Computed values

Crystal & Symmetry & Functional & Remark & Formation energy [eV/atom] \\
\hline
DyPdAl2 & Cmcm & MACE-MPA-0 (machine-learned potential) & - & -0.8 \\
Hg$_4$PbS$_5$ & I$\bar{4}$m2 & AM05 & - & -0.4 \\
AlCuCo$_2$ & P4/mmm & PET-OMat-S (machine-learned potential) & - & -0.2 \\
scandium polonide (ScPo) & P6$_3$/mmc & PBEsol+SOC & doubtful: it includes the strain energy of another functional's geometry & -0.6 \\